Simulation summary

Q: What does r²SCAN give for BIrRu2Y (P4/mmm)?
A: The n(B 2p) per atom summed over filled states is 2.5 and the DOS-weighted average of E − EF over occupied B 2p states is -4.23 eV.

Q: What does r2SCAN+rVV10 give for Mg6BiSb (Amm2)?
A: The volume is 24.6 Å3/atom.

Q: What does r²SCAN give for Ga3Ti2Zn (Cmmm)?
A: The compression modulus is 120 GPa.

Task: estimate the r2SCAN+rVV10 result for C16H14N4S2 (Pc).
Answer: distance to the convex hull 234 meV per atom, E_coh per atom 5.01 eV/atom and calculated density 1.49 g/cc